Simulation summary

amorphous InGaZnO₄ cooled from the melt at 270 K/ps, O atom (neighbours Ga at 1.87 Å (which has 4 O), Ga at 1.88 Å (4 O), In at 2.13 Å (4 O)), quenched, defect-free, sample ID 1, 1 eV broadening applied, energy calibrant: measured ZnO peak
functional: r²SCAN with half a core hole
remark: not checked against measurements; a learned potential made the glass
height of the only peak in the O K-edge absorption cross-section: 1.57 Mb

fully passivated Si(100)-2×1 with one NH₂ on each dimer atom along one side of the row and one H on each along the other, loss peak (mostly the Si-H stretch of SiH bonded to three Si) in the infrared difference spectrum (after less before, reacting groups only, field normal to the surface, 20 cm-1 line width) of the step N-H* + SiMe3(NMe2) → N-SiMe3* + HNMe2, lateral cell size 1.2 nm²
functional: r²SCAN+rVV10
remark: the product may have lower forms
harmonic wavenumber: 2123 cm⁻¹

hydroxylated (1̄11) surface of monoclinic ZrO₂, with 4.5 bridging OH groups per nm², reaction HfCl4 → HfCl3* + Cl*, cell footprint 1.33 nm², gas pressure set to 10 Pa
functional: transition-state theory on optB88-vdW//r²SCAN+rVV10
remark: r2SCAN+rVV10 missed its lab check on sticking probabilities; an unconfirmed saddle; includes a rearrangement of the surface; the product can fall back, so it assumes a further step that takes 1 s; the product is barely a minimum; the saddle may be that of another motion; with estimated vibrations
log10 of the site-normalized net reaction rate in s⁻¹ at 150 °C, with competing channels neglected: -15.4
log10 of the site-normalized net reaction rate in s⁻¹ at 250 °C, with competing channels neglected: -12.5
log10 of the site-normalized net reaction rate in s⁻¹ at 350 °C, with competing channels neglected: -10.4
log10 of the site-normalized net reaction rate in s⁻¹ at 450 °C, with competing channels neglected: -9.0

the aqueous reaction HCl + Nb(O)(OH)2(ONb(O)(OH)2) → Nb(O)Cl(OH)2 + Nb(O)(OH)3, undissociated molecules at 1 mol/L in pure water, no explicit solvent
functional: r²SCAN-D4/SMD//B3LYP-D4
remark: checked against only a few measurements
reaction free energy at 25 °C: -19.0 kJ mol⁻¹

monoclinic (P21/c) ZrO2 with Ta on 12.5% of the cation sites and compensating vacancies on 3.12% of the cation sites, stress-free, one quasi-random Zr27Ta4O64 cell
functional: DFT-r2SCAN
remark: not checked against measurements
shortest pseudocubic lattice parameter: 5.132 Å
second-longest pseudocubic lattice parameter: 5.209 Å
longest cell edge in the pseudocubic setting: 5.302 Å

bare C54-TiSi2(001), reaction HfCl4 → HfCl3* + Cl* at a full inhibitor layer of butanethiol (bound by BuSH → C4H9S* + H*; 5.1 per nm²), 1.57 nm² cell, gas at 10 Pa
functional: transition-state theory on rev-vdW-DF2//r²SCAN+rVV10
remark: not checked against measurements; an unconfirmed saddle; the inhibitors move aside, over an unknown barrier; the slab has a lower form; with estimated vibrations
decadic logarithm of the rate coefficient in s⁻¹ for reaction out of the adsorbed state at 250 °C: -11.9

two-atom system of uncharged O and Ir in free space, lowest potential curve found, separated-atom asymptote set to zero
functional: scalar-relativistic Hartree-Fock
remark: not checked against measurements; lacks spin-orbit coupling, which matters here
pair potential V(r) at r = 0.8 Å: 152.8 eV
pair potential V(r) at r = 0.9 Å: 87.22 eV
pair potential V(r) at r = 1 Å: 50.11 eV
pair potential V(r) at r = 1.1 Å: 28.28 eV
pair potential V(r) at r = 1.2 Å: 15.16 eV
pair potential V(r) at r = 1.3 Å: 7.473 eV

Rh [Fm-3m], Li on Rh's site
functional: RPBE
remark: the same calculation in PBEsol missed its lab check
diagonal component of the isotropic elastic dipole tensor, P_11 = P_22 = P_33 (positive for lattice expansion): -2.5 eV

amorphous SiOCN containing 11 atomic percent hydrogen (modeled as Si₄₀O₄₀N₁₈C₁₀H₁₄), reaction Si-C + H2 → Si-H + H-C of one molecule with one Si-C bond, at one 1.98 Å bond picked for a low transition state, with the attacked Si bonded to 2 O, 1 N and 1 C, and the leaving C to 2 H and 2 Si at angles of 97°, 109° and 140° to the bond
functional: r²SCAN on r²SCAN+rVV10 geometries
remark: the same calculation in r2SCAN+rVV10 missed its lab check on reaction energies; the glass is a bond-switching model
energy of the product minus that of the free molecule plus the empty glass: -1.96 eV

F-atom loss on electron ionization of gaseous TiF(OH) (products: Ti(OH)⁺ + F + 2 e⁻)
functional: PBE0-D3(BJ)//ωB97X-D3(BJ)
remark: not checked against measurements; an electronic state is unsure
minimum energy thermochemically required for the reaction at 0 K: 12.87 eV

C substituting for S in free-standing monolayer 1T-SnS₂
functional: r²SCAN+rVV10+SOC
remark: the same atoms are lower as another defect; such values missed their lab check
donor level (+1/0) above E_v: 1.17 eV
donor level (+1/0) below E_c: 0.78 eV
Fermi-level position of the +1/0 charge-state transition, with the vacuum level as zero: -5.94 eV

Al/Sc-terminated Al₃Sc(111) with one outermost Al atom replaced by Sb
functional: r²SCAN+rVV10 on rescaled rev-vdW-DF2 geometries
remark: the same calculation in rev-vdW-DF2 missed its lab check on pure metals
ΔE for host + SbH₃(g) → host with Sb in place of one Al + 3/2 H₂(g) + Al(s): -2.41 eV
energy of segregation from the corresponding site 4.9 Å deep to this site (negative if favorable): -1.50 eV

reaction Ni(iPr-dad)* → Ni(CH3CH(CH3)NCHCNCH(CH3)CH3)* + H* on Si-terminated NiSi2(111), iPr-dad: 1,4-diisopropyl-1,4-diazabutadiene
functional: rev-vdW-DF2
remark: this method missed its lab check
activation energy (E_a) relative to the adsorbed reactant state: 1.09 eV

wurtzite GaN containing 33.3 at.% scandium relative to total cations, (0001) film under 0% biaxial strain, one quasirandom Ga₃₂Sc₁₆N₄₈ supercell, lowest of the unconstrained polarization-reversal paths found, 48 f.u. reversed
functional: DFT (LDA)
remark: not checked against measurements
polarization switching barrier: 86.9 meV per formula unit

wurtzite AlN [#186], O-vacancy pair (O_N–v_N), in the lowest-energy configuration along its migration path
functional: DFT-HSE06
remark: the pair may not be bound; a rival form or path lies close; not checked against measurements
relaxation volume (charge state +2, electron reservoir at the VBM): -0.9 Å3
defect relaxation volume in charge state +2 at E_F = E_CBM: 13.0 Å3

the gas-phase dissociation SiH2(OtBu) → SiH(OtBu) + H
functional: ωB97M-V//ωB97X-D3(BJ)
remark: not checked against measurements
ΔE_diss(0 K): 2.19 eV

slab model of the orthorhombic Pca21 Hf₀.₅Zr₀.₅O₂ (001) surface (free-standing, 6 cation layers), polar axis c, Hf and Zr in alternate planes, at +3% biaxial strain, with 1 × (OH⁻ added on the positive face and H⁺ added on the negative face) per 28 Å² cell
functional: HSE06 on r²SCAN+rVV10 geometries
remark: not checked against measurements; sensitive to the arrangement of H; the k-mesh can miss a band edge
surface ionization energy at the positive end of the polarization: 7.60 eV
ionization energy of the negative polar surface: 6.83 eV
E_ea (positively polarised face): 2.64 eV
P− surface electron affinity: 1.87 eV
calculated energy gap (counting any surface states): 5.0 eV

Ga_Al at the 180° (101̄0) domain wall in wurtzite AlN, zigzag inversion domain wall IDB*, defect charge 0, one defect in every 93 Å² of wall plane
functional: r²SCAN on r²SCAN+rVV10 geometries
remark: not checked against measurements
defect–domain-wall binding energy (positive = attractive): 0.001 eV
magnitude of the energy change of the defect from one domain to the other: 0.000 eV

HBr(ads) → Br(ads) + H(ads) on Mo(110) at 8.0 nm⁻² N precoverage, simulation cell of 1.12 nm² in the surface plane
functional: optB88-vdW//rev-vdW-DF2
remark: not checked against measurements
reaction energy E_rxn, non-interacting separate adsorbates: -1.15 eV

single Ni adatom at an A-type step on Ni(111)
functional: RPBE
remark: the same calculation in r2SCAN+rVV10 missed its lab check on metal adatoms
energy change on adsorbing a free atom at the step's foot (negative if bound): -3.874 eV

hexagonal GeO₂, F-vacancy pair (F_O–v_Ge), most stable configuration of each charge state
functional: DD-r²SCAN
remark: the supercell may bias an open shell's anisotropy; not checked against measurements
lowest eigenvalue of the elastic dipole tensor in charge state 0 (positive for lattice expansion): -11.5 eV
intermediate eigenvalue of the elastic dipole tensor in charge state 0 (positive for lattice expansion): -1.9 eV
highest principal component of the elastic dipole tensor, P_max (charge state 0, positive for expansion of the host): 6.2 eV

a-SiO₂ with an OH site density of 4.1 sites/nm², reaction [C2H3O2]* + HfCpCl3 → Cl* + [C2H3O2]Hf(C5H5)Cl2 (HfCpCl3 = trichloro(cyclopentadienyl)hafnium) at a full inhibitor layer of acetic acid (bound by AcOH + OH* → C2H3O2* + H2O; 3.4 per nm²), lateral cell area: 1.45 nm²
functional: ωB97M-V//r²SCAN+rVV10
remark: not checked against measurements; one patch of a glass that a learned potential made; the slab has a lower form
energy of the adsorbed products relative to the separated reactants: -0.88 eV
ΔE_rxn (separated reactants → separated products): 0.28 eV

gas-phase dissociative electron attachment e⁻ + GeH2Me2 → GeH2Me⁻ + CH3
functional: PBE0-D3(BJ)//ωB97X-D3(BJ)
remark: not checked against measurements
minimum energy thermochemically required for the reaction at 0 K: 1.95 eV

van der Waals stack of 4 MoS₂ monolayers arranged as AbA/BcB/AbA/BcB, stacking sequence read from the bottom up, capital letters denote anions
functional: r²SCAN+rVV10
remark: not checked against measurements
vacuum-aligned VBM at Γ (upper-side vacuum): -5.564 eV
VBM weight on layer 1 from the bottom: 10 %
VBM weight on layer 2 from the bottom: 43 %
VBM weight on layer 3 from the bottom: 37 %
VBM weight on layer 4 from the bottom: 10 %
vacuum-aligned CBM at K (top-side vacuum reference): -4.442 eV